Calculated properties

Crystal  Symmetry  Method  Remark  Energy of mixing from YIn2N3 and GaIn2N3 in the P-3m1 structure [meV/atom]
YGaIn4N6 (yttrium gallium indium nitride)  P-3m1  PBEsol  doubtful: the cell and its end members may not have kept one structure  22.49